monoclinic ZrO₂ (001), slab thickness = 5.2 Å | MACE-MPA-0+D3(BJ) (machine-learned potential) | surface energy σ: 1.27 J/m2 [experiment: ZrO2 (monoclinic, P21/c): mean surface energy 3.4 J/m² (surface enthalpy, anhydrous surface, averaged over facets, calorimetry on nanoparticles)]
half-Heusler NiLuSb (110) (space group F4̄3m, no. 216), slab thickness = 8.7 Å | PBEsol | surface energy σ: 1.52 J/m2
TaTiCN (112̄0) (space group R3m, no. 160), slab thickness = 4.6 Å | r2SCAN (remark: doubtful: it includes the strain energy of another functional's geometry) | surface energy σ: 3.34 J/m2
NiWO4 (space group P2/c), (001) surface, 4.9 Å film | PBEsol | surface energy σ: 1.20 J/m2
hcp Y (0001), slab thickness = 13.9 Å | LDA (remark: doubtful: it includes the strain energy of another functional's geometry) | surface energy σ: 1.24 J/m2
RhRu (112̄0) (space group R3̄m, no. 166), slab thickness = 4.0 Å | PBE | surface energy σ: 2.71 J/m2
InBNP (space group R3m), (11-20) surface, 10.2 Å film | PET-OMat-S (machine-learned potential) | surface energy σ: 0.90 J/m2
NbTaP₂ (010) (space group Pc, no. 7), slab thickness = 18.7 Å | r2SCAN | surface energy σ: 2.32 J/m2
WTa (010) (space group P2/m, no. 10), slab thickness = 15.9 Å | EAM (force field) | surface energy σ: 2.26 J/m2
CdPbTe₂ (112̄0) (space group R3̄m, no. 166), slab thickness = 8.8 Å | LDA (remark: doubtful: it includes the strain energy of another functional's geometry) | surface energy σ: 0.37 J/m2
Au₂Pd (001) (space group I4/mmm, no. 139), slab thickness = 6.0 Å | PBE | surface energy σ: 0.96 J/m2
V₂Cd₂O₇ (110) (space group C2/m, no. 12), slab thickness = 16.6 Å | vdW-DF (remark: doubtful: it includes the strain energy of another functional's geometry) | surface energy σ: 0.48 J/m2
Zr₂N (100) (space group P4₂/mnm, no. 136), slab thickness = 8.1 Å | LDA (remark: doubtful: it includes the strain energy of another functional's geometry) | surface energy σ: 2.84 J/m2
rhombohedral Sb (112̄0) (space group R3̄m, no. 166), slab thickness = 4.4 Å | PET-OMAD-S (machine-learned potential) | surface energy σ: 0.31 J/m2
Ga₄InSb₅ (112̄0) (space group R3m, no. 160), slab thickness = 4.4 Å | RPBE (remark: doubtful: it includes the strain energy of another functional's geometry) | surface energy σ: 0.25 J/m2
FeB-type TiSi (space group Pnma), (001) surface, 9.9 Å film | LDA | surface energy σ: 2.87 J/m2
AlNiZr (101̄0) (space group P6̄2m, no. 189), slab thickness = 6.0 Å | r2SCAN (remark: doubtful: it includes the strain energy of another functional's geometry) | surface energy σ: 2.28 J/m2
Te-I (0001), slab thickness = 13.9 Å | PBE | surface energy σ: 0.47 J/m2
Ga3AsSb2 (space group Imm2), (010) surface, 19.3 Å film | PBE | surface energy σ: 0.45 J/m2
B20 MnSi (space group P213), (001) surface, 9.0 Å film | PW91 (remark: doubtful: it includes the strain energy of another functional's geometry) | surface energy σ: 2.00 J/m2
NiPtGeSi (100) (space group P2₁, no. 4), slab thickness = 14.6 Å | PBE | surface energy σ: 0.60 J/m2
SnSiO₄ (100) (space group Pmn2₁, no. 31), slab thickness = 8.9 Å | PBE (remark: doubtful: it includes the strain energy of another functional's geometry) | surface energy σ: 1.20 J/m2
TaGaC₂ (112̄0) (space group R3m, no. 160), slab thickness = 6.9 Å | PET-MAD-S 1.6 (machine-learned potential) | surface energy σ: 2.03 J/m2
zinc-blende CdS (space group F-43m), (110) surface, 6.2 Å film | PBEsol | surface energy σ: 0.47 J/m2
Al₃In₂P₃As₂ (112̄0) (space group R3m, no. 160), slab thickness = 4.0 Å | PET-MAD-S 1.6 (machine-learned potential) | surface energy σ: 0.64 J/m2
GaFe (110) (space group Pm3̄m, no. 221), slab thickness = 8.1 Å | LDA (remark: doubtful: it includes the strain energy of another functional's geometry) | surface energy σ: 2.14 J/m2
AlScY₂O₆ (112̄0) (space group P6̄m2, no. 187), slab thickness = 3.5 Å | MACE-MPA-0 (machine-learned potential) | surface energy σ: 0.84 J/m2
AlGa₂P₂As (112̄0) (space group P3m1, no. 156), slab thickness = 3.9 Å | MACE-MPA-0 (machine-learned potential) | surface energy σ: 0.65 J/m2
zinc-blende GaP (space group F-43m), (110) surface, 17.3 Å film | PBE (remark: doubtful: it includes the strain energy of another functional's geometry) | surface energy σ: 0.75 J/m2 [experiment: surface energy 1.9 J/m² (zinc-blende, (110) face)]
BeGeAs2 (space group R3m), (11-20) surface, 3.8 Å film | PET-OMAD-S (machine-learned potential) | surface energy σ: 0.70 J/m2
chalcopyrite MgSiAs₂ (110) (space group I4̄2d, no. 122), slab thickness = 10.5 Å | PBEsol | surface energy σ: 0.72 J/m2
ZnMgO₂ (112̄0) (space group R3m, no. 160), slab thickness = 4.9 Å | PBE+D3(BJ) (remark: doubtful: it includes the strain energy of another functional's geometry) | surface energy σ: 1.53 J/m2